LDA predicts that gallium selenide (Ga<sub>2</sub>Se<sub>5</sub>) (space group I4/m, no. 87) has a bulk modulus of 30 GPa. LDA gives the Sr-Au-Ga compound SrAu<sub>2</sub>Ga (space group R-3m, no. 166) a density of states within about 0.2 eV of the Fermi level of 0.435 states/eV per atom and a mean Fermi velocity of 8.229 10⁵ m/s. r2SCAN gives InAl<sub>6</sub>Sb<sub>3</sub>As<sub>4</sub> (space group C2/m, no. 12) a density of states within about 0.4 eV of the Fermi level of 0.334 states/eV per atom. HSE06 predicts that ZrNbC2 (space group R-3m) has a density of states within about 0.2 eV of the Fermi level of 0.267 states/eV per atom and a mean Fermi velocity of 7.670 10⁵ m/s. PBEsol predicts that Y<sub>2</sub>SSe<sub>2</sub> (space group Immm, no. 71) has a volume of 26.8 Å³/atom. PBEsol gives rubidium scandium indium iodide (RbScIn<sub>2</sub>I<sub>6</sub>) (space group R3, no. 146) a computed band gap of 1.49 eV. PBEsol gives lanthanum nickel platinum silicide (La<sub>4</sub>NiPt<sub>3</sub>Si<sub>4</sub>) (space group C2, no. 5) a longitudinal speed of sound in a polycrystal of 4.351 km/s, a transverse speed of sound in a polycrystal of 2.072 km/s and an elastic Debye temperature of 251.1 K. vdW-DF-cx predicts that Al<sub>3</sub>P<sub>2</sub>As (space group I-4m2, no. 119) (ε<sub>biax</sub> = +3% in the (001) plane, all other strains zero) has a computed smallest direct gap of 1.858 eV. r2SCAN gives MoPdNi2Ge2 (space group P4mm) (-0.5% uniaxial strain along [001]) a lattice constant a of 3.615 Å, a lattice constant c of 6.214 Å, a density of 9.512 g/cm³, a mean distance to the nearest neighbour of 2.419 Å, a shortest distance from Pd to its first shell of neighbours of 2.472 Å and a longest distance from Pd to its first shell of neighbours of 3.182 Å. PBEsol predicts that Li<sub>6</sub>S<sub>2</sub>Se (space group I4/mmm, no. 139) (remark: without LO-TO splitting) has a highest zone-center phonon frequency of 477 cm-1. r2SCAN predicts that GaAlNP (space group R3m) has a lattice constant a of 3.519 Å, a lattice constant c of 17.35 Å, a density of 3.792 g/cm³, a mean distance to the nearest neighbour of 2.033 Å, a shortest distance from N to its first shell of neighbours of 1.877 Å and a longest distance from N to its first shell of neighbours of 2.117 Å. r2SCAN gives the Mg-Cd compound Mg<sub>2</sub>Cd (space group C2/c, no. 15) an electron-phonon coupling constant λ of 0.284 and an electrons' mean free path at 300 K of 18.85 nm. r²SCAN+D3(BJ) gives Ti2PtS3Se3 (space group P3m1) (on the lattice of Sn2PtS3Se3) a mean distance to the nearest neighbour of 2.497 Å and a mean distance from the Ti site to its 6 nearest neighbours of 2.542 Å. PBEsol gives the Ti-Ta-Cu compound TiTaCu<sub>2</sub> (space group P-6m2, no. 187) a resistivity times mean free path, ρλ (along c) of 8.995 10⁻¹⁶ Ω m². PET-MAD-S 1.6 (machine-learned potential) gives ordered In<sub>0.5</sub>Al<sub>0.5</sub>P<sub>0.5</sub>As<sub>0.5</sub> (space group R3m, no. 160) (-1% biaxial strain parallel to (0001)) a volume of 23.9 Å³/atom. MACE-MPA-0+D3(BJ) (machine-learned potential) gives ZnAlAsO (space group Pca2<sub>1</sub>, no. 29) a formation energy of -1.02 eV/atom. r2SCAN predicts that magnesium iridium silicide (Mg<sub>2</sub>IrSi<sub>2</sub>) (space group P4/mbm, no. 127) has a density of states within about 0.2 eV of the Fermi level of 0.140 states/eV per atom. optB88-vdW predicts that Sn<sub>4</sub>P<sub>5</sub>N<sub>3</sub> (space group R3, no. 146) has a density of states within about 0.4 eV of the Fermi level of 0.250 states/eV per atom. PBEsol gives GaAl5P6 (space group P-4m2) a lowest optical phonon at the zone centre (negative if imaginary) of 77.08 cm⁻¹, a mean lattice thermal conductivity at 300 K of 41.80 W/(m K), a lattice thermal conductivity across the c axis at 300 K of 47.64 W/(m K), a lattice thermal conductivity along the c axis at 300 K of 30.12 W/(m K) and a mean lattice thermal conductivity at 300 K with a single isotope of each element of 42.28 W/(m K). SevenNet-0 (machine-learned potential) predicts that zirconium zinc carbide (Zr<sub>2</sub>ZnC) (space group P6<sub>3</sub>/mmc, no. 194) has a bulk modulus of 112 GPa. HSE06 predicts that InGa2AlAs3P (space group Cm) (remark: doubtful: it includes the strain energy of another functional's geometry) has an energy of mixing from InGa2AlP4 and InGa2AlAs4 in the P-42m structure of 5.340 meV/atom. r²SCAN+D3(BJ) predicts that LaYO<sub>2</sub>H<sub>2</sub> (space group P-4m2, no. 115) (superlattice with a 1 + 1 repeat) has a formation energy of -2.47 eV/atom. MACE-MPA-0 (machine-learned potential) predicts that the Ca-Au-Ag-Zn compound CaAu<sub>2</sub>AgZn<sub>2</sub> (space group P-3m1, no. 164) (ε<sub>biax</sub> = -3% in the (0001) plane, all other strains zero) has a lowest optical phonon at the zone centre (negative if imaginary) of 59.23 cm⁻¹. HSE06 gives ZrSeH<sub>2</sub> (space group R3m, no. 160) a computed smallest direct gap of 1.107 eV. WC gives AgGaGeSe4 (space group I-4) a volume of 25.2 Å³/atom. HSE06 predicts that lanthanum indium sulfide (La<sub>3</sub>InS<sub>6</sub>) (space group R3, no. 146) has a computed band gap of 2.88 eV. CAM-B3LYP predicts that Li5VO5 (space group C2/m) has a computed smallest direct gap of 6.019 eV, a shear modulus (Hill average) of 76.83 GPa, a Young's modulus (Hill average) of 189.5 GPa, a Poisson's ratio (Hill average) of 0.233, a longitudinal speed of sound in a polycrystal of 8.701 km/s and a transverse speed of sound in a polycrystal of 5.131 km/s. PBEsol predicts that ordered Zr<sub>0.5</sub>Ti<sub>0.5</sub>Si (space group P2<sub>1</sub>/m, no. 11) has a density of states within about 0.2 eV of the Fermi level of 0.291 states/eV per atom, a shear modulus (Hill average) of 98.97 GPa, a Young's modulus (Hill average) of 244.0 GPa, a Poisson's ratio (Hill average) of 0.232, a longitudinal speed of sound in a polycrystal of 7.481 km/s and a transverse speed of sound in a polycrystal of 4.417 km/s. r2SCAN gives Ni4CuAgAl6 (space group C2/m) a density of 6.230 g/cm³, a mean distance to the nearest neighbour of 2.484 Å, a lattice constant a of 8.352 Å, a lattice constant b of 5.810 Å, a lattice constant c of 6.570 Å and a β of the conventional cell of 108.2 °. r2SCAN predicts that barium hafnium phosphide (BaHfP<sub>2</sub>) (space group R-3m, no. 166) has a formation energy of -1.32 eV/atom. r2SCAN gives AgCuBi (space group I4mm) a density of states within about 0.2 eV of the Fermi level of 0.282 states/eV per atom and a mean Fermi velocity of 11.28 10⁵ m/s. SevenNet-0 (machine-learned potential) gives AgGaSSe (space group I2<sub>1</sub>2<sub>1</sub>2<sub>1</sub>, no. 24) a volume of 23.9 Å³/atom.